Calculations on orthorhombic BTO ((100) plane strained biaxially by -2.4%) with revPBE yield an energy relative to the unstrained cell of 5.738 meV/atom and a mean in-plane stress, positive in tension of -3.101 GPa.